At the DFT (PBE) level, a freestanding sheet of ordered WS1.5Se0.5 (remark: doubtful) shows an electron affinity of 3.56 eV.
According to HSEsol, a freestanding sheet of InI (-0.8% in-plane biaxial strain) has an electron affinity of 2.53 eV.
At the DFT (PBE) level, a freestanding sheet of ordered Hf0.5Zr0.5Se3 (+2% in-plane biaxial strain) (remark: doubtful) shows an electron affinity of 4.80 eV.
According to HSE03, a freestanding sheet of Sb6STe8 (+0.8% in-plane biaxial strain) has an electron affinity of 4.37 eV.
According to WC, a sheet of Bi2Te2Se (remark: doubtful) has an electron affinity of 5.31 eV.
According to r2SCAN+SOC, a freestanding sheet of LaTe2I2 (constrained to the HfTe2I2 lattice) has an electron affinity of 4.95 eV.
According to DFT (PBEsol), a freestanding sheet of BiSbSeTe2 (remark: doubtful) has an electron affinity of 4.45 eV.
At the hybrid DFT (HSE06) level, a freestanding sheet of ordered WSe1.5S0.5 (+2% in-plane biaxial strain) (remark: doubtful) shows an electron affinity of 3.86 eV.
According to TPSS, a freestanding sheet of BiSbSe3 has an electron affinity of 4.96 eV.
According to MS2, a freestanding sheet of SnO has an electron affinity of 2.57 eV.
At the hybrid DFT (HSE06) level, a freestanding sheet of ordered Hf0.5Ti0.5Se3 (remark: doubtful) shows an electron affinity of 5.30 eV.
At the WC level, a freestanding sheet of InSbSeTe2 (remark: doubtful) shows an electron affinity of 4.88 eV.
According to rSCAN, a freestanding sheet of GaSe (constrained to the GaTe lattice) has an electron affinity of 5.19 eV.
According to DFT (PBE), a sheet of WMoS4 (+0.75% uniaxial strain in its plane, at right angles to a shortest lattice vector) has an electron affinity of 4.18 eV.
At the DFT (PBEsol) level, a freestanding sheet of ordered MoS0.5Se1.5 (-1.5% uniaxial strain along the shortest lattice vector) (remark: doubtful) shows an electron affinity of 3.71 eV.
According to DFT (PBE), a freestanding sheet of MoTe2 (+6% in-plane biaxial strain) has an electron affinity of 4.46 eV.